Calculated properties

compound; system; theory; remark; result
α-cristobalite SiO2(101) with 4.9 single Si-OH groups per nm²; "reaction O-H* + O-HfCl3* → (O)2HfCl2* + HCl (later ligand exchange; following O-H* + HfCl4 → O-HfCl3* + HCl; the grafted Hf is bonded to one O and one OH of the surface), surface cell area 1.63 nm²"; r²SCAN+rVV10; this method missed its lab check on barriers; "activation energy 0.69 eV; Ea,rev (from adsorbed products) 0.12 eV; overall reaction barrier, maximum energy rise from any state to a subsequent state, including product desorption 0.78 eV"
otherwise Cl-terminated Si(001)-(2×1); reaction GeH4(g) → GeH3* + H* (dissociative adsorption) at the two atoms of one dimer (bare Si and bare Si), surface cell area 2.36 nm²; HSE06-D3(BJ)//r²SCAN+rVV10 with a CCSD(T) cluster correction; r2SCAN+rVV10 missed its lab check on barriers; "surface reaction barrier from the adsorbed reactant, E_act 0.39 eV; ΔETS with reactants at infinite separation as reference -0.17 eV; reverse activation barrier Ea(rev) 2.40 eV"
hydroxylated (0001) surface of α-Al2O3 with a bridging OH density of 15.3 nm⁻²; reaction O-H* + SiH2(NHtBu)2 → O-SiH2(NHtBu)* + tBuNH2 (first ligand exchange), surface cell area 1.37 nm²; r²SCAN+rVV10; "this method missed its lab check on barriers; a higher saddle may lie on the way"; "surface reaction barrier from the adsorbed reactant, E_act 1.01 eV; ΔETS with reactants at infinite separation as reference -0.08 eV; Ea,rev (from adsorbed products) 1.25 eV; overall reaction barrier, maximum energy rise from any state to a subsequent state, including product desorption 1.01 eV"
amorphous Si3N4 with 4.3 NH2 and 4.3 NH per nm²; reaction N-H* + Hf(MeCp)2Me2 → N-Hf(MeCp)Me2* + MeCpH (Hf(MeCp)2Me2 = dimethylbis(methylcyclopentadienyl)hafnium), 2.33 nm² cell; rev-vdW-DF2//r²SCAN+rVV10; "r2SCAN+rVV10 missed its lab check on barriers; its edge-sharing tetrahedra may be unusually reactive; one patch of a glass that a learned potential made; the slab has a lower form"; "ETS − EIS, with the adsorbed state as initial state (IS) 1.84 eV; ΔE‡ relative to the separated reactants 1.09 eV"